Calculations on Au₂CaGe₂ [I4/mmm] with r2SCAN yield a G-modulus of 21 GPa and a Young modulus of 59 GPa. Calculations on Al₄Pt₂Ir₂Sm₃ [Immm] with PBE yield a G-modulus of 29.6 GPa and a Young modulus of 82 GPa. Calculations on SnCu₂Li [Pmmn] with r2SCAN yield a G-modulus of 30 GPa and a Young modulus of 81 GPa. With r²SCAN+U, we obtain for CrIr2O6 [P42/mnm] a G-modulus of 112 GPa and a Young modulus of 295 GPa. Calculations on B20 MnSi with PBE yield a G-modulus of 143 GPa and a Young modulus of 349 GPa. Calculations on Lu2Ni2In [Cmmm] with r2SCAN yield a G-modulus of 43.8 GPa and a Young modulus of 113 GPa. With r²SCAN+rVV10, we obtain for AuNa₂As [Cmcm] a G-modulus of 19 GPa and a Young modulus of 49 GPa. Calculations on SnTl₂F₆ [P3̄m1] with r²SCAN+rVV10 yield a G-modulus of 14 GPa and a Young modulus of 37 GPa. Calculations on TiBaN₂ [P4/nmm] with r²SCAN+rVV10 yield a G-modulus of 50 GPa and a Young modulus of 131 GPa. With r2SCAN, we obtain for Al₃CuPd₂Sc₃ [P6̄2m] a G-modulus of 38 GPa and a Young modulus of 103 GPa. With r2SCAN, we obtain for NiTaSi [P6̄2m] a G-modulus of 124 GPa and a Young modulus of 316 GPa. With r²SCAN+rVV10, we obtain for anti-K2NiF4-type Bi₂Ca₄O a G-modulus of 35 GPa and a Young modulus of 85 GPa. With r²SCAN+rVV10, we obtain for GaAsO₃ [R3̄] a G-modulus of 31 GPa and a Young modulus of 77 GPa. With r²SCAN+rVV10, we obtain for PaNa₃Se₄ [P2/c] a G-modulus of 19 GPa and a Young modulus of 48 GPa. Calculations on ScThSi [I4/mmm] with r2SCAN yield a G-modulus of 44.8 GPa and a Young modulus of 114 GPa. With r2SCAN, we obtain for elpasolite LaNaCs₂Cl₆ [Fm3̄m] a G-modulus of 11 GPa and a Young modulus of 27 GPa. With PBE, we obtain for PtIrTmB [P3₂12] a G-modulus of 45 GPa and a Young modulus of 123 GPa. Calculations on Rh₂SrB₂ [Fddd] with PBE yield a G-modulus of 58.3 GPa and a Young modulus of 154 GPa. Calculations on BiPtEu [P6₃mc] with r2SCAN yield a G-modulus of 21 GPa and a Young modulus of 57 GPa. With r2SCAN, we obtain for LiCsGeF₆ [Imma] a G-modulus of 15 GPa and a Young modulus of 40 GPa. Calculations on Zr₂CS [R3m] with r2SCAN yield a G-modulus of 121 GPa and a Young modulus of 294 GPa. With r2SCAN, we obtain for AlMg₃LuYb₃ [R3̄m] a G-modulus of 30 GPa and a Young modulus of 73 GPa. Calculations on CuScS2 [P3m1] with r2SCAN yield a G-modulus of 41 GPa and a Young modulus of 107 GPa. With PBE, we obtain for GaPt₂ [Pnma] a G-modulus of 46.3 GPa and a Young modulus of 129 GPa. With r2SCAN, we obtain for V₂C [P3̄m1] a G-modulus of 102 GPa and a Young modulus of 267 GPa. Calculations on V2O(PO4) [Fddd] with PBE yield a G-modulus of 77 GPa and a Young modulus of 200 GPa. Calculations on Ca2SiB7 [Cmmm] with r2SCAN yield a G-modulus of 73 GPa and a Young modulus of 179 GPa. With r2SCAN, we obtain for TaRbF₆ [Fm3̄m] a G-modulus of 4 GPa and a Young modulus of 12 GPa. Calculations on ZrNaS₂ [R3̄m] with r2SCAN yield a G-modulus of 42 GPa and a Young modulus of 103 GPa. Calculations on LiRb₇C₄₈Cl₈ [Pm] with r²SCAN+rVV10 yield a G-modulus of 55 GPa and a Young modulus of 136 GPa. With r2SCAN, we obtain for IrEuGe [Pnma] a G-modulus of 43 GPa and a Young modulus of 114 GPa. Calculations on Sn₂VNb₅ [P4̄m2] (spin-unpolarized) with PBE yield a G-modulus of 22 GPa and a Young modulus of 64 GPa.